Computed values

α-cristobalite SiO2(101) with a single-silanol density of 4.9 nm⁻², reaction O-Si(SiCl3)Cl2* + iPrOH → O-Si(SiCl3)Cl(OiPr)* + HCl (co-reactant's ligand exchange; following O-H* + Si2Cl6 → O-Si(SiCl3)Cl2* + HCl; the grafted Si is bonded to one O of the surface; SiCl3 = trichlorosilyl), cell area 1.63 nm²
functional: transition-state theory on HSE06-D3(BJ)//r2SCAN+rVV10
remark: r2SCAN+rVV10 missed its lab check on barriers; a higher saddle may lie on the way
log10 of the rate of crossing the barrier in s⁻¹ (from the gas at 1 Torr, per free site, 100 °C): 1.1
log10 of the rate of crossing the barrier in s⁻¹ (from the gas at 1 Torr, per free site, 200 °C): 0.7
log10 of the rate of crossing the barrier in s⁻¹ (from the gas at 1 Torr, per free site, 300 °C): 0.4
log10 of the rate of crossing the barrier in s⁻¹ (from the gas at 1 Torr, per free site, 400 °C): 0.2
log10 of the rate constant of crossing the barrier in s⁻¹ (from the adsorbed state, 100 °C): 2.9
log10 of the rate constant of crossing the barrier in s⁻¹ (from the adsorbed state, 200 °C): 4.7

bare a-InGaZnO4, etch step CHF3(g) → CHF2 (on 1 O) + F (on 1 Ga), with the surface's O-Ga parted (CHF3 breaking its C-F bond), 1.16 nm² supercell
functional: transition-state theory on r2SCAN+rVV10
remark: not checked against measurements; a lower path may exist; one patch of a glass that a learned potential made
log10 of the rate of crossing the barrier in s⁻¹ (from the gas at 1 Torr, per free site, 250 °C): -9.1
log10 of the rate of crossing the barrier in s⁻¹ (from the gas at 1 Torr, per free site, 600 °C): -4.3
log10 of the rate constant of crossing the barrier in s⁻¹ (from the adsorbed state, 25 °C): -18.9
log10 of the rate constant of crossing the barrier in s⁻¹ (from the adsorbed state, 250 °C): -5.2
log10 of the rate constant of crossing the barrier in s⁻¹ (from the adsorbed state, 600 °C): 2.1

H-covered Si(110) with one adatom bound to each topmost Si, etch step (*Si)(*SiH)2Si• + CH2F2(g) → (*Si)(*SiH)2SiF + CH2F(g) (the dangling bond taking F from CH2F2), cell area 1.25 nm²
functional: transition-state theory on r2SCAN+rVV10
remark: this method missed its lab check on barriers; semilocal DFT tends to lower or remove radicals' barriers
log10 of the rate of crossing the barrier in s⁻¹ (from the gas at 1 Torr, per free site, 25 °C): -10.3
log10 of the rate of crossing the barrier in s⁻¹ (from the gas at 1 Torr, per free site, 250 °C): -4.6
log10 of the rate of crossing the barrier in s⁻¹ (from the gas at 1 Torr, per free site, 600 °C): -1.3
log10 of the rate constant of crossing the barrier in s⁻¹ (from the adsorbed state, 25 °C): -2.3
log10 of the rate constant of crossing the barrier in s⁻¹ (from the adsorbed state, 250 °C): 4.0

amorphous HfO2 with an areal OH density of 6.7 groups/nm², reaction O-Hf(C5H5)(NMe2)2* + H2O → O-Hf(C5H5)(NMe2)(OH)* + HNMe2 (co-reactant's ligand exchange; following O-H* + HfCp(NMe2)3 → O-Hf(C5H5)(NMe2)2* + HNMe2; the grafted Hf is bonded to one O and one OH of the surface), 1.19 nm² supercell
functional: transition-state theory on rev-vdW-DF2//r2SCAN+rVV10
remark: r2SCAN+rVV10 missed its lab check on barriers; a higher saddle may lie on the way; one patch of a glass that a learned potential made; the barrier may be largely the molecule's release from another site
log10 of the rate of crossing the barrier in s⁻¹ (from the gas at 1 Torr, per free site, 100 °C): 2.8
log10 of the rate of crossing the barrier in s⁻¹ (from the gas at 1 Torr, per free site, 200 °C): 2.7
log10 of the rate of crossing the barrier in s⁻¹ (from the gas at 1 Torr, per free site, 300 °C): 2.6
log10 of the rate of crossing the barrier in s⁻¹ (from the gas at 1 Torr, per free site, 400 °C): 2.6
log10 of the rate constant of crossing the barrier in s⁻¹ (from the adsorbed state, 100 °C): 3.8
log10 of the rate constant of crossing the barrier in s⁻¹ (from the adsorbed state, 200 °C): 5.7

hydroxylated β-Ga2O3(010) surface (5.8 terminal OH nm⁻², 5.8 bridging OH nm⁻²), reaction OH* + N2H4 → NHNH2* + H2O (surface group's replacement), 1.37 nm² supercell
functional: transition-state theory on RPBE//r2SCAN+rVV10
remark: not checked against measurements; the barrier may be largely the molecule's release from another site; the products lie above the transition state
log10 of the rate of crossing the barrier in s⁻¹ (from the gas at 1 Torr, per free site, 300 °C): -4.3
log10 of the rate of crossing the barrier in s⁻¹ (from the gas at 1 Torr, per free site, 400 °C): -3.5
log10 of the rate constant of crossing the barrier in s⁻¹ (from the adsorbed state, 100 °C): -0.5
log10 of the rate constant of crossing the barrier in s⁻¹ (from the adsorbed state, 200 °C): 2.3
log10 of the rate constant of crossing the barrier in s⁻¹ (from the adsorbed state, 300 °C): 4.1
log10 of the rate constant of crossing the barrier in s⁻¹ (from the adsorbed state, 400 °C): 5.4

(0001) surface of β-Si3N4 terminated by NH2 (6.0 nm⁻²) and NH (6.0 nm⁻²), etch step (*N)TiF3 + HCl(g) → *NH + TiClF3(g) (HCl breaking the last Ti-N back bond; once the site has reacted with 2 HF; Ti in place of the reacting Si atom; the site also has a dative bond to *NH; the site also has a dative bond to *NH2), cell area 1.50 nm²
functional: transition-state theory on rev-vdW-DF2//r2SCAN+rVV10
remark: r2SCAN+rVV10 missed its lab check on barriers; a higher saddle may lie on the way; a lower path may exist; the reference surface relaxed to a lower form
log10 of the rate of crossing the barrier in s⁻¹ (from the gas at 1 Torr, per free site, 250 °C): -25.2
log10 of the rate of crossing the barrier in s⁻¹ (from the gas at 1 Torr, per free site, 600 °C): -13.9

fluorinated anatase TiO2(101) surface bearing 10.3 F per nm², ligand transfer F* + AlCl(CH3)2 → CH3* + AlFCl(CH3), which hands CH3 to a top Ti atom (originally bonded to 4 O and 2 F), 1.16 nm² supercell
functional: transition-state theory on RPBE//r2SCAN+rVV10
remark: r2SCAN+rVV10 missed its lab check on barriers; a higher saddle may lie on the way; the path was followed in a higher electronic state
log10 of the rate of crossing the barrier in s⁻¹ (from the gas at 1 Torr, per free site, 150 °C): -14.6
log10 of the rate of crossing the barrier in s⁻¹ (from the gas at 1 Torr, per free site, 250 °C): -12.0
log10 of the rate of crossing the barrier in s⁻¹ (from the gas at 1 Torr, per free site, 350 °C): -10.2

AlN(10-10), with one OH on each top Al and one H on each top N, reaction O-H* + TiCl4 → O-TiCl3* + HCl (first ligand exchange), 0.93 nm² cell
functional: transition-state theory on RPBE//r2SCAN+rVV10
remark: r2SCAN+rVV10 missed its lab check on barriers; a higher saddle may lie on the way; other bonds change too; this method's largest rise lies between other states
log10 of the rate of crossing the barrier in s⁻¹ (from the gas at 1 Torr, per free site, 400 °C): -5.7

otherwise H-covered 4H-SiC(000-1) with bilayer steps, reaction H(g) + CH3* → CH4(g) (abstraction by a radical) at a surface Si atom at a step's edge, a neighbouring Si bears H, 2.62 nm² cell
functional: transition-state theory on RPBE//r2SCAN+rVV10
remark: r2SCAN+rVV10 missed its lab check on barriers
log10 of the rate of crossing the barrier in s⁻¹ (from the gas at 1 Torr, per free site, 1100 °C): 2.8
log10 of the rate of crossing the barrier in s⁻¹ (from the gas at 1 Torr, per free site, 1350 °C): 3.3
log10 of the rate of crossing the barrier in s⁻¹ (from the gas at 1 Torr, per free site, 1600 °C): 3.6

H-terminated Ge(001)-(2×1) except at the reaction site, reaction SiH3Cl(g) → SiH3* + Cl* (dissociative adsorption; SiH3 goes to the Ge atom and Cl to the Sn atom) at the two atoms of one dimer (bare Ge and bare Sn), 2.56 nm² supercell
functional: transition-state theory on RPBE//r2SCAN+rVV10
remark: r2SCAN+rVV10 missed its lab check on barriers; a lower path may exist
log10 of the rate of crossing the barrier in s⁻¹ (from the gas at 1 Torr, per free site, 300 °C): -5.3
log10 of the rate of crossing the barrier in s⁻¹ (from the gas at 1 Torr, per free site, 400 °C): -4.1
log10 of the rate of crossing the barrier in s⁻¹ (from the gas at 1 Torr, per free site, 500 °C): -3.3

unpassivated clean InAs(110) surface, reaction H2O(g) → OH* + H* (dissociative adsorption; OH goes to the In atom and H to the As atom) at two bonded surface atoms (bare In and bare As), 1.57 nm² supercell
functional: transition-state theory on RPBE//r2SCAN+rVV10
remark: r2SCAN+rVV10 missed its lab check on barriers
log10 of the rate of crossing the barrier in s⁻¹ (from the gas at 1 Torr, per free site, 400 °C): -4.7
log10 of the rate of crossing the barrier in s⁻¹ (from the gas at 1 Torr, per free site, 550 °C): -3.3
log10 of the rate of crossing the barrier in s⁻¹ (from the gas at 1 Torr, per free site, 700 °C): -2.2
log10 of the rate constant of crossing the barrier in s⁻¹ (from the adsorbed state, 400 °C): 3.0
log10 of the rate constant of crossing the barrier in s⁻¹ (from the adsorbed state, 550 °C): 4.8
log10 of the rate constant of crossing the barrier in s⁻¹ (from the adsorbed state, 700 °C): 6.1

Si0.5Ge0.5(100), with OH on each dimer's Si and H on its Ge, on alternate sides of the row, reaction O-H* + WF6 → O-WF5* + HF (first ligand exchange), 1.22 nm² supercell
functional: transition-state theory on HSE06-D3(BJ)//r2SCAN+rVV10 with a ωB97M-V cluster correction
remark: r2SCAN+rVV10 missed its lab check on barriers; one random arrangement of the alloy
log10 of the rate of crossing the barrier in s⁻¹ (from the gas at 1 Torr, per free site, 100 °C): -0.8
log10 of the rate of crossing the barrier in s⁻¹ (from the gas at 1 Torr, per free site, 200 °C): -0.5
log10 of the rate of crossing the barrier in s⁻¹ (from the gas at 1 Torr, per free site, 300 °C): -0.3
log10 of the rate of crossing the barrier in s⁻¹ (from the gas at 1 Torr, per free site, 400 °C): -0.1
log10 of the rate constant of crossing the barrier in s⁻¹ (from the adsorbed state, 100 °C): 4.2
log10 of the rate constant of crossing the barrier in s⁻¹ (from the adsorbed state, 200 °C): 6.1

a-HfF4, ligand transfer F* + HI → I* + HF, which hands I to a top Hf atom (originally bonded to 6 F), 1.39 nm² supercell
functional: transition-state theory on RPBE//r2SCAN+rVV10
remark: r2SCAN+rVV10 missed its lab check on barriers; one site of one small amorphous model
log10 of the rate of crossing the barrier in s⁻¹ (from the gas at 1 Torr, per free site, 150 °C): -9.2
log10 of the rate of crossing the barrier in s⁻¹ (from the gas at 1 Torr, per free site, 250 °C): -7.0
log10 of the rate of crossing the barrier in s⁻¹ (from the gas at 1 Torr, per free site, 350 °C): -5.6

pristine Au(111) surface, etch step CF4(g) → CF3 (on 1 Au) + F (on 3 Au) (CF4 breaking its C-F bond), 1.16 nm² supercell
functional: transition-state theory on RPBE//r2SCAN+rVV10
remark: not checked against measurements
log10 of the rate of crossing the barrier in s⁻¹ (from the gas at 1 Torr, per free site, 25 °C): -46.4
log10 of the rate of crossing the barrier in s⁻¹ (from the gas at 1 Torr, per free site, 250 °C): -24.4
log10 of the rate of crossing the barrier in s⁻¹ (from the gas at 1 Torr, per free site, 600 °C): -12.4

otherwise unpassivated InN(11-20) surface, reaction H2(g) + C2H5* → H* + C2H6(g) (exchange with a surface group; the molecule's H atom bonds to the surface group's C atom, and the rest of the molecule stays on the surface) at a surface In atom, H on an adjacent N, 1.40 nm² surface cell
functional: transition-state theory on rev-vdW-DF2//r2SCAN+rVV10
remark: not checked against measurements
log10 of the rate of crossing the barrier in s⁻¹ (from the gas at 1 Torr, per free site, 400 °C): -6.9
log10 of the rate of crossing the barrier in s⁻¹ (from the gas at 1 Torr, per free site, 550 °C): -5.0
log10 of the rate of crossing the barrier in s⁻¹ (from the gas at 1 Torr, per free site, 700 °C): -3.7

hydroxylated rutile SnO2(110), with 4.7 terminal OH and 4.7 bridging OH per nm², reaction OH* + H2S → SH* + H2O (surface group's replacement), 1.29 nm² cell
functional: transition-state theory on rev-vdW-DF2//r2SCAN+rVV10
remark: not checked against measurements; sensitive to the slab's thickness
log10 of the rate of crossing the barrier in s⁻¹ (from the gas at 1 Torr, per free site, 100 °C): -8.9
log10 of the rate of crossing the barrier in s⁻¹ (from the gas at 1 Torr, per free site, 200 °C): -6.6
log10 of the rate of crossing the barrier in s⁻¹ (from the gas at 1 Torr, per free site, 300 °C): -5.1
log10 of the rate of crossing the barrier in s⁻¹ (from the gas at 1 Torr, per free site, 400 °C): -4.1
log10 of the rate constant of crossing the barrier in s⁻¹ (from the adsorbed state, 100 °C): -2.8
log10 of the rate constant of crossing the barrier in s⁻¹ (from the adsorbed state, 200 °C): 0.2

Ge(100)-(2×1), with one SH and one H on each dimer, and every SH on the same side of the row, reaction S-H* + AlMe3 → S-AlMe2* + CH4 (first ligand exchange), 1.28 nm² cell
functional: transition-state theory on rev-vdW-DF2//r2SCAN+rVV10
remark: r2SCAN+rVV10 missed its lab check on barriers
log10 of the rate of crossing the barrier in s⁻¹ (from the gas at 1 Torr, per free site, 100 °C): 1.5
log10 of the rate of crossing the barrier in s⁻¹ (from the gas at 1 Torr, per free site, 200 °C): 1.0
log10 of the rate of crossing the barrier in s⁻¹ (from the gas at 1 Torr, per free site, 300 °C): 0.7
log10 of the rate of crossing the barrier in s⁻¹ (from the gas at 1 Torr, per free site, 400 °C): 0.6
log10 of the rate constant of crossing the barrier in s⁻¹ (from the adsorbed state, 100 °C): 6.2
log10 of the rate constant of crossing the barrier in s⁻¹ (from the adsorbed state, 200 °C): 7.6

m-ZrO2(-111) fluorinated to 18.0 F per nm², ligand transfer F* + NbCl5 → Cl* + NbFCl4, which hands Cl to a top Zr atom (originally bonded to 5 F and 3 O), 1.33 nm² supercell
functional: transition-state theory on rev-vdW-DF2//r2SCAN+rVV10
remark: r2SCAN+rVV10 missed its lab check on barriers; a higher saddle may lie on the way; the products lie above the transition state; the starting site has a lower form; the surface is metastable, as it has a lower form
log10 of the rate of crossing the barrier in s⁻¹ (from the gas at 1 Torr, per free site, 150 °C): -0.6
log10 of the rate of crossing the barrier in s⁻¹ (from the gas at 1 Torr, per free site, 250 °C): -0.6
log10 of the rate of crossing the barrier in s⁻¹ (from the gas at 1 Torr, per free site, 350 °C): -0.5
log10 of the rate constant of crossing the barrier in s⁻¹ (from the adsorbed state, 150 °C): 5.9
log10 of the rate constant of crossing the barrier in s⁻¹ (from the adsorbed state, 250 °C): 7.1
log10 of the rate constant of crossing the barrier in s⁻¹ (from the adsorbed state, 350 °C): 7.8

CaF2(111), ligand transfer F* + HCl → Cl* + HF, which hands Cl to a top Ca atom (originally bonded to 7 F), 1.52 nm² cell
functional: transition-state theory on r2SCAN+rVV10
remark: this method missed its lab check on barriers; a higher saddle may lie on the way; the products lie above the transition state
log10 of the rate of crossing the barrier in s⁻¹ (from the gas at 1 Torr, per free site, 350 °C): 4.7
log10 of the rate constant of crossing the barrier in s⁻¹ (from the adsorbed state, 150 °C): 10.8
log10 of the rate constant of crossing the barrier in s⁻¹ (from the adsorbed state, 250 °C): 11.1
log10 of the rate constant of crossing the barrier in s⁻¹ (from the adsorbed state, 350 °C): 11.3

amorphous AlOF, ligand transfer F* + NbCl5 → Cl* + NbFCl4, which hands Cl to a top Al atom (originally bonded to 4 F and 2 O), 1.39 nm² cell
functional: transition-state theory on r2SCAN+rVV10
remark: this method missed its lab check on barriers; a higher saddle may lie on the way; a lower path may exist; one site of one small amorphous model; the barrier may be largely the molecule's release from another site; the products lie above the transition state; the starting site has a lower form
log10 of the rate of crossing the barrier in s⁻¹ (from the gas at 1 Torr, per free site, 350 °C): 1.2
log10 of the rate constant of crossing the barrier in s⁻¹ (from the adsorbed state, 150 °C): -3.6
log10 of the rate constant of crossing the barrier in s⁻¹ (from the adsorbed state, 250 °C): -0.5
log10 of the rate constant of crossing the barrier in s⁻¹ (from the adsorbed state, 350 °C): 1.5

clean GaAs(110), strained by −1.5% in its plane, reaction AsH3(g) → AsH2* + H* (dissociative adsorption; AsH2 goes to the Ga atom and H to the As atom) at two bonded surface atoms (bare Ga and bare As), 1.31 nm² cell
functional: transition-state theory on RPBE//r2SCAN+rVV10
remark: r2SCAN+rVV10 missed its lab check on barriers
log10 of the rate of crossing the barrier in s⁻¹ (from the gas at 1 Torr, per free site, 400 °C): -5.5
log10 of the rate of crossing the barrier in s⁻¹ (from the gas at 1 Torr, per free site, 550 °C): -3.9
log10 of the rate of crossing the barrier in s⁻¹ (from the gas at 1 Torr, per free site, 700 °C): -2.8

adsorbate-free bixbyite In2O3(111), etch step CF3I(g) → CF3 (on 1 O) + I (on 3 In) (CF3I breaking its C-I bond), cell area 1.78 nm²
functional: transition-state theory on HSE06-D3(BJ)//r2SCAN+rVV10
remark: not checked against measurements
log10 of the rate of crossing the barrier in s⁻¹ (from the gas at 1 Torr, per free site, 250 °C): -6.1
log10 of the rate of crossing the barrier in s⁻¹ (from the gas at 1 Torr, per free site, 600 °C): -2.9
log10 of the rate constant of crossing the barrier in s⁻¹ (from the adsorbed state, 25 °C): -13.9
log10 of the rate constant of crossing the barrier in s⁻¹ (from the adsorbed state, 250 °C): -2.5
log10 of the rate constant of crossing the barrier in s⁻¹ (from the adsorbed state, 600 °C): 3.6

fluorinated α-Al2O3(0001), with 15.3 F per nm², ligand transfer F* + TiCl4 → Cl* + TiFCl3, which hands Cl to a top Al atom (originally bonded to 3 O and 3 F; already with 1 Cl in place of as many F), 1.37 nm² cell
functional: transition-state theory on RPBE//r2SCAN+rVV10
remark: r2SCAN+rVV10 missed its lab check on barriers; a higher saddle may lie on the way; a surface atom is also pulled from its site; the products lie above the transition state
log10 of the rate of crossing the barrier in s⁻¹ (from the gas at 1 Torr, per free site, 150 °C): -13.7
log10 of the rate of crossing the barrier in s⁻¹ (from the gas at 1 Torr, per free site, 250 °C): -10.6
log10 of the rate of crossing the barrier in s⁻¹ (from the gas at 1 Torr, per free site, 350 °C): -8.4

clean GaN(11-20), reaction PH3(g) → PH2* + H* (dissociative adsorption; PH2 goes to the Ga atom and H to the N atom) at two bonded surface atoms (bare Ga and bare N), 1.14 nm² cell
functional: transition-state theory on HSE06-D3(BJ)//r2SCAN+rVV10
remark: r2SCAN+rVV10 missed its lab check on barriers
log10 of the rate of crossing the barrier in s⁻¹ (from the gas at 1 Torr, per free site, 700 °C): 2.3
log10 of the rate of crossing the barrier in s⁻¹ (from the gas at 1 Torr, per free site, 900 °C): 2.5
log10 of the rate of crossing the barrier in s⁻¹ (from the gas at 1 Torr, per free site, 1100 °C): 2.6
log10 of the rate constant of crossing the barrier in s⁻¹ (from the adsorbed state, 700 °C): 7.5
log10 of the rate constant of crossing the barrier in s⁻¹ (from the adsorbed state, 900 °C): 8.4
log10 of the rate constant of crossing the barrier in s⁻¹ (from the adsorbed state, 1100 °C): 9.1